Calculated properties

## SiH3OH adsorbed on Si-terminated Mo5Si3(110)
detailed balance with unit sticking on r2SCAN+rVV10//rev-vdW-DF2 results
remark: the same calculation in rev-vdW-DF2 missed its lab check on binding energies
log10 k_des(200 °C) in s⁻¹: 1.2
log10 k_des(300 °C) in s⁻¹: 3.9
log10 k_des(400 °C) in s⁻¹: 5.8

## polar Pca2₁ HfO2 containing Pb on 9.38% of cation sites together with compensating O-site vacancies on 4.69% of O sites, zero pressure, one Hf29Pb3O61 SQS
r2SCAN+rVV10 results
remark: not checked against measurements
⟨ε_∞⟩: 4.91

## N2H4 on p(2×2)-O/Ru(0001), 0.25 ML O in hcp hollows, non-dissociative adsorption, θ = 0.99 nm⁻²
r2SCAN+rVV10 results
net QTAIM charge of the adsorbate: 0.20 e
Δφ upon adsorption: -0.46 eV

## alpha-quartz silica [P3_221], C atom occupying an O lattice site (CO), net magnetization 1 μB (q = +1), 2 μB (q = 0), metastable geometry for q = 0
HISS + one-dimensional multiphonon theory with HSE06 coupling results
remark: one charge is never the lowest (negative U); one vibration describes it poorly; from an extrapolated curve; near or past the s-wave limit, so it only shows fast capture; such values missed their lab check badly, and real capture can be far faster
electron-capture cross section of the +1 charge state at 300 K, direct multiphonon process: 3.4e-13 cm²

## Si2N2O on a Si(001) substrate, Si dangling bond (backed by three Si, a centre of the Pb family) near the interface, 0.8 Å into the Si from interface 1, total charge 0, reaction: Si• + HF → Si-F + H
RPBE + transition-state theory with a kT/h prefactor results
remark: one path at one site in one model; the released atom ends up bonded, not free; an end point may not be fully relaxed; not checked against measurements
log10(k_rev/s⁻¹) with zero-point energy correction at 125 °C: -5.2
log10(k_rev/s⁻¹) with zero-point energy correction at 400 °C: 2.4

## EI fragmentation WI + e⁻ → I⁺ + W + 2e⁻ in the gas phase
ωB97M-V//ωB97X-D3(BJ) results
remark: not checked against measurements; includes a large, rough spin-orbit shift; a ground state's spin is unsure
0 K thermochemical limit for the reaction: 13.19 eV

## the gas-phase dissociation GeH2(thf) → GeH(thf) + H, thf: tetrahydrofuran
r2SCAN-D4//ωB97X-D3(BJ) results
remark: not checked against measurements
bond strength (BDE, 0 K): 2.94 eV

## fourth transition state in the aqueous cleavage of the Si-N bond of Si(SiH3)(NH2)2-NHSiH3 (a cluster model of silicon-rich nitride) by water (helped by H3PO4), 3 further explicit waters, etchant at 1 mol/L, associative path; at this point: H transfer
B3LYP-D4/C-PCM results
Si-N bond distance (bond to the leaving group): 2.013 Å
unsigned wavenumber of the imaginary mode: 918 1/cm

## aqueous cleavage of the Ge-S bond of Ge(OH)3-SGeH3 (a cluster model of sulfur-passivated germanium) by HF2⁻, explicit solvation by 3 further H2O, 1 mol dm⁻³ etchant, by an associative mechanism
ωB97M-V/C-PCM//B3LYP-D4 results
remark: this method missed its lab check
largest free energy barrier at 25 °C measured from the reactants or any preceding minimum: 49.8 kJ/mol
base-10 logarithm of the per-bond Eyring rate in s⁻¹ at 25 °C and an etchant concentration of 1 mol L⁻¹: 4.1

## gas-phase reaction Ta(OtBu)5 + HF → TaF(OtBu)4 + tBuOH
ωB97M-V//PBE0-D3(BJ) results
remark: not checked against measurements
ΔH_298K for the reaction: -51.5 kJ/mol
Δ_rG (298 K, 1 bar): -72 kJ/mol
Δ_rG (500 K, 1 bar): -87 kJ/mol
Δ_rG (700 K, 1 bar): -101 kJ/mol

## a Si dangling bond (backed by three N) near the interface of SiO2 on Si3N4, 2.0 Å into the amorphous Si3N4 from interface 1
HSE results
remark: one site in one model
integrated spin density in charge state +1: 0.00 μB
nearest-neighbor distance of the Si atom, to N, charge state +1: 1.638 Å
Q(Si) from IAO analysis, charge state +1: 1.54 e

## carbon (C) [Fd-3m], H–B defect pair (H_i–B_C), charge 0, C1 but nearly Cs symmetry, local vibrational mode: the 3rd highest of 3
RPBE at r2SCAN's lattice results
harmonic frequency ω: 1380 1/cm